Simulation summary

| crystal | system | theory | remark | segregation energy from a substitutional site in bulk WSi2 (negative if bound) [eV] |
|---|---|---|---|---|
| WSi2 (C11b), (114)[1-10] symmetric tilt GB, Ti on W site | substituting for W 2.5 Å from the boundary plane, one solute atom per 0.82 nm² | r2SCAN | not checked against measurements | -0.20 |